MnCo2Ge in Fm-3m, substitutional zinc on the germanium site, substitution level 1/8 by N12 → density of electronic states g(E) within roughly 0.4 eV on either side of the Fermi level 0.440 states/eV per atom, spin polarization near the Fermi level 64.42 %, net spin magnetisation per cell 38.02 μB, largest atomic spin magnetic moment 2.928 μB
YPtAg(010) slab in Cmcm, 19.0 Å thick by PBEsol → calculated band gap Eg 0.00 eV
YMnGeO5 in P-1 by DD-RSH-CAM → calculated widest band gap in the vicinity of the Fermi level 5.237 eV, calculated HOMO-LUMO gap 5.237 eV, largest atomic spin magnetic moment 3.561 μB
Mn2Pt3Ni5 in P4/mmm, substitutional palladium on the nickel site (site 2 of 3), 20% Pd-doped by r2SCAN → density of electronic states g(E) within roughly 0.4 eV on either side of the Fermi level 0.760 states/eV per atom, spin polarization near the Fermi level -43.75 %, net spin magnetisation per cell 12.35 μB, largest atomic spin magnetic moment 3.925 μB
Zr2TaSi2 in P4/mbm by HSE06 → second-order elastic constant C44 140.6 GPa, VRH Poisson's ratio 0.212
SnPtO4 in C2/m, sheet, number of layers: 2 by HSE06+D3 → calculated minimum direct energy gap 3.889 eV
Li2TlI3 in P-4m2 by r2SCAN → bulk elastic modulus 17 GPa
W3Te4 in R-3 by PET-OMat-S (machine-learned potential) → G_Hill 17.50 GPa, VRH Young's modulus 46.22 GPa, second-order elastic constant C11 64.46 GPa, second-order elastic constant C12 26.09 GPa, second-order elastic constant C13 35.88 GPa, second-order elastic constant C33 61.83 GPa